Relaxed structures from a DFT study of these cases:
- a Si vacancy with added H near the interface of pseudomorphic Si0.75Ge0.25 on Si(001)
- a Si vacancy near the interface of pseudomorphic Si0.75Ge0.25 on Si(001)

They can include metastable forms and reference structures, such as a clean host or a free molecule. Learned potentials proposed many of the starting structures, and made any amorphous part.

A periodic cell (Ge30HSi209, charge -1), relaxed in r2SCAN:
240
Lattice="12.174 0 0 0 12.174 0 0 0 32.9198" pbc="T T T"
Si 7.916 0.584 0.7
Si 11.563 1.84 0.702
Si 3.038 3.018 0.72
Si 6.679 4.271 0.703
Ge 10.339 5.459 0.728
Si 1.826 6.672 0.716
Si 5.466 7.913 0.714
Ge 9.117 9.123 0.72
Ge 0.625 10.295 0.695
Si 4.267 11.552 0.72
Ge 0.011 0.007 2.096
Si 3.658 1.196 2.092
Ge 7.306 2.423 2.099
Si 10.96 3.611 2.122
Si 2.403 4.835 2.07
Si 6.099 6.093 2.066
Si 9.742 7.296 2.128
Si 1.224 8.466 2.115
Si 4.851 9.725 2.095
Si 8.474 10.961 2.103
Si 1.863 0.579 3.478
Si 5.466 1.77 3.48
Si 9.156 2.997 3.502
Si 0.599 4.253 3.468
Ge 4.243 5.477 3.452
Si 7.904 6.69 3.45
Si 11.572 7.881 3.483
Si 3.034 9.115 3.476
Si 6.665 10.332 3.471
Ge 10.312 11.545 3.514
Si 7.286 8.497 4.804
Si 2.464 10.944 4.847
Si 9.707 1.201 4.926
Ge 1.198 2.401 4.869
Ge 4.86 3.601 4.888
Ge 8.522 4.852 4.866
Si 12.168 6.06 4.856
Si 3.607 7.301 4.854
Si 10.981 9.689 4.855
Si 6.081 12.145 4.864
Si 1.807 6.664 6.226
Ge 5.474 7.859 6.224
Ge 9.127 9.069 6.209
Si 4.259 11.57 6.232
Si 7.873 0.581 6.268
Si 11.533 1.791 6.284
Si 3.014 3.009 6.283
Si 6.696 4.224 6.277
Si 10.377 5.444 6.255
Ge 0.633 10.331 6.265
Si 3.646 1.19 7.629
Si 7.29 2.402 7.633
Si 10.948 3.623 7.638
Si 2.395 4.842 7.598
Si 6.071 6.024 7.639
Si 9.715 7.238 7.607
Si 1.234 8.457 7.636
Ge 4.89 9.746 7.651
Ge 8.5 10.904 7.686
Si 12.167 12.17 7.671
Si 1.837 0.588 9.016
Si 5.465 1.802 8.992
Si 9.118 3.01 8.994
Si 0.596 4.241 9.002
Si 4.217 5.389 8.952
Si 7.907 6.65 8.968
Ge 11.533 7.903 9.003
Si 10.357 11.553 9.047
Ge 3.05 9.064 9.082
Si 6.692 10.227 9.127
Si 8.45 4.83 10.32
Si 9.712 1.208 10.376
Si 1.253 2.431 10.365
Si 4.862 3.624 10.354
Si 12.149 6.057 10.373
Si 10.918 9.738 10.427
Si 2.393 10.938 10.406
Ge 6.108 12.154 10.404
Ge 3.694 7.133 10.489
Ge 7.176 8.299 10.562
Ge 11.575 1.803 11.745
Si 6.556 4.586 11.674
Ge 10.266 5.515 11.722
Si 7.901 0.742 11.801
Si 3.055 3.026 11.752
Si 1.752 6.632 11.772
Si 9.07 9.171 11.781
Si 0.589 10.322 11.776
Ge 4.263 11.427 11.812
Si 5.492 7.068 12.124
Si 3.635 1.183 13.129
Si 7.241 2.686 13.063
Si 2.44 4.859 13.14
Si 9.724 7.376 13.143
Si 1.261 8.512 13.123
Si 8.492 11.03 13.142
Ge 10.942 3.682 13.166
Ge 4.959 9.413 13.157
Si 0.004 12.137 13.156
H 6.851 6.328 13.911
Si 4.323 5.729 14.265
Si 1.828 0.592 14.501
Ge 5.47 1.911 14.486
Si 9.058 3.128 14.508
Si 0.639 4.274 14.509
Ge 11.578 7.966 14.51
Si 6.706 10.361 14.525
Si 10.335 11.578 14.502
Si 3.035 9.127 14.551
Si 8.052 6.785 14.663
Si 4.891 3.87 15.746
Si 6.08 0.027 15.87
Ge 9.704 1.262 15.872
Ge 1.24 2.447 15.896
Ge 0.037 6.092 15.926
Si 3.642 7.307 15.883
Si 10.949 9.799 15.913
Si 2.436 10.971 15.88
Si 8.572 4.91 15.957
Si 7.344 8.603 15.954
Si 3.124 3.153 17.201
Si 6.683 4.324 17.228
Si 5.475 7.948 17.241
Si 4.259 11.603 17.238
Si 7.874 0.625 17.272
Si 11.557 1.86 17.284
Si 10.372 5.49 17.324
Si 1.872 6.729 17.306
Si 9.157 9.182 17.31
Si 0.614 10.387 17.259
Si 0 0.032 18.63
Si 3.677 1.289 18.574
Si 7.284 2.481 18.6
Si 2.454 4.894 18.641
Si 6.092 6.133 18.62
Si 1.223 8.562 18.631
Si 4.869 9.775 18.609
Si 10.971 3.667 18.667
Si 9.756 7.337 18.652
Si 8.524 11.002 18.654
Si 1.846 0.664 19.956
Si 5.481 1.858 19.981
Si 9.115 3.068 19.985
Si 0.63 4.281 20.007
Si 4.277 5.51 19.995
Si 7.915 6.726 19.994
Si 11.581 7.944 20.005
Si 3.051 9.17 19.987
Si 6.69 10.372 19.991
Si 10.355 11.602 20.005
Si 6.087 0.029 21.348
Si 2.444 11.004 21.335
Si 9.735 1.25 21.359
Si 1.23 2.455 21.36
Si 4.877 3.679 21.355
Si 8.521 4.894 21.353
Si 0.013 6.112 21.36
Si 3.657 7.337 21.351
Si 7.303 8.549 21.357
Si 10.959 9.768 21.361
Si 7.912 0.626 22.717
Si 11.568 1.851 22.716
Si 3.053 3.066 22.72
Si 6.701 4.279 22.72
Si 10.353 5.497 22.713
Si 1.836 6.721 22.72
Si 5.48 7.935 22.719
Si 9.132 9.152 22.72
Si 0.619 10.382 22.707
Si 4.263 11.593 22.713
Si -0.001 0.022 24.079
Si 3.655 1.238 24.083
Si 7.306 2.45 24.082
Si 10.96 3.673 24.081
Si 2.439 4.89 24.081
Si 6.088 6.104 24.08
Si 9.741 7.32 24.077
Si 1.222 8.55 24.074
Si 4.869 9.762 24.076
Si 8.521 10.975 24.083
Si 1.826 0.626 25.442
Si 5.481 1.838 25.445
Si 9.134 3.053 25.442
Si 0.613 4.278 25.443
Si 4.265 5.491 25.444
Si 7.917 6.706 25.442
Si 11.569 7.93 25.437
Si 3.046 9.148 25.441
Si 6.695 10.36 25.443
Si 10.35 11.579 25.444
Si 6.085 0.009 26.808
Si 9.74 1.228 26.81
Si 1.218 2.45 26.808
Si 4.87 3.662 26.806
Si 8.52 4.875 26.806
Si 0 6.101 26.805
Si 3.652 7.317 26.801
Si 7.305 8.53 26.803
Si 10.956 9.749 26.805
Si 2.434 10.971 26.804
Si 7.911 0.612 28.169
Si 11.568 1.835 28.172
Si 3.047 3.05 28.17
Si 6.695 4.262 28.171
Si 10.347 5.479 28.166
Si 1.829 6.704 28.166
Si 5.479 7.914 28.163
Si 9.13 9.136 28.168
Si 0.611 10.353 28.166
Si 4.258 11.572 28.17
Si 0.003 0.003 29.529
Si 3.652 1.223 29.536
Si 7.299 2.433 29.535
Si 10.955 3.656 29.539
Si 2.435 4.876 29.53
Si 6.077 6.085 29.53
Si 9.731 7.301 29.526
Si 1.218 8.526 29.531
Si 4.87 9.737 29.523
Si 8.52 10.96 29.533
Si 1.827 0.606 30.897
Si 5.476 1.822 30.907
Si 9.125 3.035 30.898
Si 0.615 4.261 30.896
Si 4.256 5.475 30.903
Si 7.902 6.691 30.889
Si 11.561 7.902 30.882
Si 3.052 9.121 30.891
Si 6.69 10.345 30.89
Si 10.351 11.569 30.889
Si 8.492 4.859 32.247
Si 7.271 8.509 32.247
Si 10.949 9.727 32.225
Si 2.469 10.954 32.245
Si 9.741 1.21 32.267
Si 1.218 2.431 32.262
Si 4.856 3.645 32.271
Si 0.013 6.088 32.255
Si 3.646 7.297 32.272
Si 6.087 12.163 32.266

A periodic cell (Ge30HSi209, net moment 1 μB), relaxed in r2SCAN:
240
Lattice="12.174 0 0 0 12.174 0 0 0 32.9198" pbc="T T T"
Si 7.913 0.597 0.69
Si 11.561 1.852 0.691
Si 3.038 3.028 0.711
Si 6.678 4.283 0.694
Ge 10.339 5.472 0.717
Si 1.826 6.683 0.71
Si 5.465 7.924 0.71
Ge 9.115 9.135 0.713
Ge 0.624 10.306 0.688
Si 4.265 11.563 0.716
Ge 0.008 0.021 2.083
Si 3.654 1.211 2.084
Ge 7.306 2.438 2.087
Si 10.962 3.626 2.106
Si 2.405 4.846 2.059
Si 6.101 6.106 2.058
Si 9.742 7.308 2.116
Si 1.225 8.48 2.106
Si 4.851 9.738 2.09
Si 8.47 10.977 2.091
Ge 4.243 5.493 3.44
Si 7.906 6.706 3.439
Si 1.854 0.601 3.466
Si 5.465 1.792 3.465
Si 9.159 3.02 3.483
Si 0.6 4.266 3.453
Si 11.572 7.896 3.468
Si 3.033 9.137 3.468
Si 6.665 10.352 3.463
Ge 10.307 11.569 3.496
Si 12.17 6.074 4.834
Si 3.605 7.319 4.838
Si 7.292 8.516 4.789
Si 10.977 9.713 4.826
Si 2.459 10.972 4.835
Si 6.082 12.172 4.848
Si 9.713 1.233 4.906
Ge 1.191 2.421 4.863
Ge 4.858 3.619 4.875
Ge 8.525 4.87 4.852
Si 7.879 0.627 6.239
Si 10.386 5.456 6.234
Si 1.803 6.683 6.206
Ge 5.475 7.883 6.201
Ge 9.136 9.089 6.19
Ge 0.616 10.363 6.238
Si 4.256 11.613 6.212
Si 11.525 1.819 6.285
Si 3.011 3.03 6.269
Si 6.697 4.245 6.259
Si 3.646 1.224 7.63
Si 7.29 2.434 7.626
Si 10.936 3.652 7.646
Si 2.384 4.86 7.58
Si 6.071 6.048 7.614
Si 9.743 7.255 7.579
Si 1.212 8.486 7.592
Ge 4.883 9.78 7.607
Ge 8.53 10.957 7.633
Si 12.166 0.021 7.662
Si 4.209 5.418 8.92
Si 7.93 6.666 8.916
Si 1.835 0.61 9.007
Si 5.468 1.852 8.994
Si 9.096 3.049 9.008
Si 0.597 4.258 9
Ge 11.548 7.916 9.001
Ge 3.02 9.12 9.009
Si 6.7 10.336 9.029
Si 10.358 11.583 9.042
Si 8.438 4.891 10.344
Ge 6.11 0.022 10.394
Si 9.705 1.237 10.379
Si 1.244 2.442 10.36
Si 4.843 3.676 10.36
Si 0.006 6.072 10.382
Ge 3.671 7.205 10.39
Ge 7.302 8.444 10.384
Si 10.938 9.761 10.415
Si 2.392 10.953 10.39
Ge 11.575 1.808 11.749
Si 3.056 3.002 11.747
Si 6.519 4.649 11.703
Ge 10.284 5.534 11.729
Si 7.893 0.774 11.804
Si 1.807 6.642 11.777
Si 5.617 7.396 11.759
Si 9.102 9.201 11.777
Si 0.604 10.325 11.773
Ge 4.272 11.423 11.785
Si 3.64 1.16 13.135
Si 7.223 2.717 13.093
Si 2.448 4.827 13.134
Si 9.685 7.374 13.145
Si 1.25 8.499 13.121
Si 8.497 11.051 13.142
Ge 10.935 3.683 13.171
Ge 4.978 9.421 13.152
Si 0.007 12.134 13.155
H 6.752 6.345 13.957
Si 1.834 0.562 14.506
Ge 5.475 1.86 14.503
Si 9.057 3.124 14.522
Si 0.639 4.257 14.517
Ge 11.557 7.95 14.509
Si 3.048 9.067 14.534
Si 6.735 10.328 14.531
Si 10.343 11.571 14.507
Si 4.197 5.46 14.554
Si 7.996 6.76 14.662
Ge 9.7 1.248 15.88
Ge 1.237 2.416 15.903
Si 4.87 3.69 15.918
Ge 0.032 6.077 15.928
Si 3.661 7.283 15.919
Si 10.952 9.786 15.916
Si 2.457 10.927 15.874
Si 6.084 12.154 15.879
Si 8.554 4.897 15.966
Si 7.356 8.579 15.974
Si 7.877 0.594 17.279
Si 11.552 1.837 17.291
Si 3.073 3.057 17.3
Si 6.699 4.283 17.281
Si 10.364 5.471 17.329
Si 1.864 6.705 17.321
Si 5.494 7.925 17.27
Si 9.169 9.164 17.322
Si 0.625 10.359 17.257
Si 4.261 11.565 17.251
Si 0.005 0.004 18.632
Si 3.664 1.212 18.636
Si 7.296 2.438 18.632
Si 6.094 6.103 18.646
Si 1.223 8.541 18.646
Si 4.871 9.748 18.631
Si 10.969 3.648 18.673
Si 2.447 4.869 18.665
Si 9.759 7.316 18.662
Si 8.529 10.978 18.666
Si 1.83 0.616 19.997
Si 5.481 1.827 20.005
Si 9.125 3.039 20.005
Si 0.621 4.263 20.024
Si 4.273 5.487 20.015
Si 7.921 6.706 20.009
Si 11.58 7.923 20.018
Si 3.049 9.146 20.004
Si 6.695 10.351 20.005
Si 10.361 11.579 20.013
Si 6.091 0.003 21.367
Si 9.746 1.225 21.374
Si 1.228 2.434 21.373
Si 4.877 3.655 21.369
Si 8.524 4.872 21.363
Si 0.01 6.094 21.375
Si 3.655 7.316 21.366
Si 7.306 8.528 21.37
Si 10.96 9.748 21.373
Si 2.438 10.967 21.366
Si 7.918 0.608 22.729
Si 11.571 1.833 22.733
Si 3.051 3.048 22.731
Si 6.702 4.262 22.729
Si 10.351 5.481 22.726
Si 1.834 6.704 22.733
Si 5.48 7.919 22.729
Si 9.132 9.136 22.731
Si 0.613 10.356 22.73
Si 4.263 11.573 22.728
Si 0.002 0.006 24.093
Si 3.656 1.222 24.092
Si 7.309 2.435 24.089
Si 10.961 3.659 24.092
Si 2.439 4.874 24.09
Si 6.089 6.09 24.088
Si 9.74 7.306 24.087
Si 1.219 8.529 24.091
Si 4.871 9.745 24.088
Si 8.524 10.96 24.094
Si 5.483 1.828 25.45
Si 9.134 3.044 25.45
Si 4.264 5.481 25.449
Si 7.915 6.696 25.449
Si 11.566 7.916 25.449
Si 3.046 9.137 25.449
Si 1.828 0.615 25.451
Si 0.612 4.268 25.451
Si 6.696 10.35 25.451
Si 10.35 11.569 25.454
Si 6.086 0.001 26.812
Si 9.741 1.221 26.815
Si 1.219 2.441 26.813
Si 4.872 3.653 26.809
Si 8.52 4.868 26.81
Si 0 6.091 26.813
Si 3.652 7.308 26.806
Si 7.306 8.522 26.809
Si 10.957 9.741 26.812
Si 2.436 10.962 26.81
Si 7.91 0.609 28.171
Si 11.568 1.832 28.175
Si 3.047 3.047 28.171
Si 6.694 4.259 28.172
Si 10.345 5.475 28.17
Si 1.828 6.7 28.169
Si 5.479 7.911 28.165
Si 9.13 9.132 28.172
Si 0.611 10.35 28.169
Si 4.259 11.569 28.173
Si 0.004 0.002 29.529
Si 3.652 1.222 29.535
Si 7.299 2.432 29.535
Si 10.955 3.654 29.54
Si 2.437 4.875 29.53
Si 6.078 6.084 29.53
Si 9.731 7.3 29.527
Si 1.22 8.525 29.532
Si 4.871 9.736 29.524
Si 8.519 10.959 29.533
Si 1.827 0.609 30.894
Si 5.474 1.826 30.903
Si 9.123 3.039 30.894
Si 0.615 4.265 30.893
Si 4.256 5.479 30.901
Si 7.901 6.696 30.887
Si 11.561 7.906 30.879
Si 3.052 9.125 30.89
Si 6.689 10.349 30.889
Si 10.35 11.572 30.886
Si 8.492 4.865 32.241
Si 0.015 6.096 32.248
Si 7.27 8.515 32.244
Si 10.948 9.733 32.221
Si 2.47 10.96 32.241
Si 9.74 1.216 32.26
Si 1.218 2.437 32.255
Si 4.856 3.651 32.266
Si 3.647 7.303 32.268
Si 6.084 12.169 32.261

A periodic cell (Ge30HSi209, charge +1), relaxed in r2SCAN:
240
Lattice="12.174 0 0 0 12.174 0 0 0 32.9198" pbc="T T T"
Si 7.909 0.612 0.686
Si 11.56 1.865 0.69
Si 3.035 3.043 0.71
Si 6.678 4.299 0.69
Ge 10.341 5.488 0.712
Si 1.827 6.696 0.712
Si 5.466 7.936 0.709
Ge 9.118 9.146 0.714
Ge 0.625 10.318 0.689
Si 4.266 11.575 0.716
Ge 0.007 0.036 2.083
Si 3.653 1.228 2.08
Ge 7.306 2.457 2.081
Si 10.967 3.648 2.1
Si 2.403 4.86 2.062
Si 6.103 6.121 2.058
Si 9.748 7.322 2.118
Si 1.226 8.494 2.109
Si 4.853 9.751 2.09
Si 8.466 10.993 2.085
Ge 4.244 5.511 3.438
Si 7.909 6.726 3.438
Si 1.854 0.623 3.463
Si 5.464 1.815 3.457
Si 9.161 3.049 3.469
Si 0.598 4.286 3.459
Si 11.576 7.91 3.475
Si 3.035 9.153 3.469
Si 6.667 10.368 3.461
Ge 10.299 11.585 3.49
Si 6.083 0.024 4.835
Si 3.603 7.333 4.84
Si 7.294 8.534 4.793
Si 10.963 9.73 4.822
Si 2.454 10.995 4.825
Si 9.722 1.268 4.884
Ge 1.199 2.445 4.87
Ge 4.859 3.64 4.875
Ge 8.53 4.893 4.851
Si 0 6.091 4.853
Si 7.89 0.666 6.206
Si 10.381 5.478 6.249
Si 1.813 6.699 6.224
Ge 5.473 7.904 6.197
Ge 9.135 9.096 6.205
Ge 0.602 10.392 6.216
Si 4.256 11.641 6.194
Si 11.527 1.835 6.279
Si 3.019 3.063 6.281
Si 6.701 4.27 6.254
Si 3.643 1.246 7.625
Si 7.3 2.462 7.616
Si 10.957 3.671 7.646
Si 2.413 4.889 7.621
Si 6.074 6.071 7.614
Si 9.728 7.261 7.621
Si 1.183 8.522 7.567
Ge 4.87 9.811 7.582
Ge 8.547 11.014 7.595
Si 12.167 0.042 7.658
Si 1.831 0.647 9.005
Si 5.485 1.863 8.976
Si 9.121 3.029 8.995
Si 0.608 4.28 9.018
Si 4.251 5.47 8.97
Si 7.896 6.672 8.96
Ge 11.558 7.92 9.017
Ge 2.977 9.183 8.96
Si 6.71 10.405 8.953
Si 10.369 11.578 9.039
Ge 3.61 7.311 10.347
Ge 7.317 8.568 10.31
Ge 6.104 0.041 10.38
Si 9.734 1.229 10.384
Si 1.257 2.473 10.378
Si 4.842 3.675 10.38
Si 8.495 4.88 10.357
Si 0.029 6.086 10.414
Si 10.933 9.753 10.432
Si 2.364 10.994 10.379
Si 5.469 7.951 11.649
Si 6.737 4.104 11.662
Si 7.947 0.622 11.78
Ge 11.6 1.804 11.76
Si 3.06 3.065 11.783
Ge 10.315 5.518 11.763
Si 1.838 6.673 11.809
Si 9.098 9.14 11.788
Si 0.596 10.335 11.777
Ge 4.217 11.566 11.765
H 5.906 6.72 12.352
Si 1.176 8.498 13.132
Si 3.63 1.238 13.155
Si 7.349 2.455 13.173
Ge 11.027 3.684 13.191
Si 2.655 4.931 13.176
Si 9.483 7.268 13.168
Ge 4.855 9.683 13.178
Si 8.51 10.962 13.164
Si 0.009 12.131 13.169
Si 1.84 0.562 14.519
Si 0.77 4.291 14.519
Ge 11.442 7.896 14.501
Si 10.348 11.541 14.52
Ge 5.49 1.813 14.55
Si 9.152 3.079 14.559
Si 4.587 5.527 14.557
Si 7.616 6.558 14.562
Si 2.99 9.066 14.551
Si 6.712 10.321 14.553
Ge 9.73 1.206 15.916
Ge 1.256 2.418 15.911
Si 4.92 3.677 15.947
Si 8.49 4.868 15.93
Ge 0.022 6.064 15.919
Si 3.708 7.275 15.899
Si 7.273 8.477 15.904
Si 10.924 9.745 15.918
Si 2.434 10.921 15.898
Si 6.088 12.123 15.931
Si 7.887 0.574 17.307
Si 11.574 1.821 17.307
Si 3.091 3.048 17.302
Si 6.721 4.227 17.336
Si 10.333 5.453 17.291
Si 1.881 6.684 17.288
Si 5.474 7.926 17.309
Si 9.117 9.095 17.27
Si 0.603 10.335 17.264
Si 4.25 11.539 17.277
Si 3.671 1.203 18.645
Si 9.744 7.288 18.642
Si 1.237 8.518 18.632
Si 8.511 10.922 18.647
Si 0.006 12.157 18.643
Si 7.311 2.4 18.68
Si 10.951 3.638 18.658
Si 2.45 4.861 18.658
Si 6.093 6.082 18.654
Si 4.863 9.741 18.669
Si 1.834 0.601 20.001
Si 5.481 1.804 20.028
Si 9.137 3.02 20.027
Si 0.611 4.254 20.008
Si 4.272 5.473 20.021
Si 7.919 6.687 20.014
Si 11.58 7.899 19.994
Si 3.041 9.128 20.02
Si 6.696 10.335 20.023
Si 10.349 11.543 19.998
Si 9.747 1.193 21.375
Si 1.221 2.425 21.365
Si 4.873 3.642 21.377
Si 8.525 4.858 21.372
Si 0.005 6.08 21.367
Si 3.653 7.299 21.376
Si 7.308 8.509 21.378
Si 10.963 9.724 21.362
Si 2.436 10.955 21.375
Si 6.092 12.159 21.386
Si 7.92 0.597 22.738
Si 11.571 1.814 22.73
Si 3.043 3.038 22.731
Si 6.7 4.252 22.735
Si 10.352 5.472 22.729
Si 1.827 6.691 22.733
Si 5.48 7.906 22.736
Si 9.138 9.122 22.73
Si 0.609 10.343 22.73
Si 4.262 11.557 22.738
Si 3.652 1.213 24.093
Si 7.309 2.426 24.094
Si 10.959 3.645 24.088
Si 2.434 4.864 24.092
Si 6.088 6.079 24.093
Si 9.743 7.297 24.091
Si 1.218 8.518 24.091
Si 4.871 9.732 24.096
Si 8.528 10.947 24.096
Si 0.002 12.168 24.095
Si 1.827 0.607 25.454
Si 5.479 1.822 25.451
Si 9.134 3.04 25.452
Si 0.608 4.258 25.452
Si 4.261 5.474 25.451
Si 7.916 6.691 25.451
Si 11.566 7.911 25.453
Si 3.043 9.129 25.452
Si 6.698 10.343 25.453
Si 10.35 11.564 25.457
Si 9.74 1.218 26.817
Si 1.217 2.436 26.814
Si 4.87 3.649 26.81
Si 8.521 4.865 26.812
Si 12.173 6.085 26.813
Si 3.651 7.302 26.808
Si 7.307 8.518 26.812
Si 10.958 9.738 26.815
Si 2.436 10.957 26.812
Si 6.086 12.171 26.811
Si 7.909 0.611 28.172
Si 11.567 1.832 28.177
Si 3.045 3.047 28.172
Si 6.692 4.26 28.172
Si 10.345 5.477 28.172
Si 1.826 6.699 28.17
Si 5.478 7.911 28.166
Si 9.13 9.134 28.174
Si 0.611 10.351 28.171
Si 4.26 11.568 28.174
Si 0.004 0.004 29.531
Si 3.651 1.223 29.535
Si 7.297 2.435 29.535
Si 10.955 3.657 29.541
Si 2.436 4.876 29.53
Si 6.078 6.087 29.53
Si 9.733 7.304 29.528
Si 1.221 8.527 29.531
Si 4.872 9.737 29.525
Si 8.52 10.962 29.534
Si 1.827 0.615 30.895
Si 5.472 1.834 30.903
Si 9.122 3.047 30.894
Si 0.614 4.272 30.894
Si 4.255 5.486 30.9
Si 7.901 6.703 30.886
Si 11.562 7.915 30.879
Si 3.052 9.131 30.891
Si 6.689 10.356 30.89
Si 10.349 11.58 30.887
Si 8.493 4.875 32.239
Si 0.018 6.107 32.247
Si 7.273 8.523 32.245
Si 10.95 9.743 32.222
Si 2.471 10.967 32.241
Si 6.082 0.004 32.259
Si 9.739 1.226 32.259
Si 1.218 2.445 32.255
Si 4.855 3.662 32.265
Si 3.648 7.311 32.269
